r²SCAN predicts that Ba$_{2}$O$_{9}$SrTi$_{3}$ (Cmmm, orthorhombic) has an atomic volume of 12.5 Å³ per atom.

Experiment gives Al2O3 (phase not stated) a mean surface energy of 0.905 J/m² (face). PBEsol gives theta-Al$_{2}$O$_{3}$ (100) (17.4-Å-thick slab) (remark: doubtful: it includes the strain energy of another functional's geometry) a surface energy σ of 0.78 J m⁻².

r²SCAN gives full-Heusler MnNi$_{2}$Sn a N(E) within ~0.4 eV of E$_{F}$ of 0.563 states/eV per atom, a spin polarisation of the electronic states near the Fermi level of -30.36 % and a max. atomic spin moment m$_{s}$ of 3.881 μ_B.

PBEsol gives the (010) surface of TaWO4 (Cmmm) (3.6 Å film) (remark: doubtful) a N(E) within ~0.2 eV of E$_{F}$ of 0.451 states/eV per atom.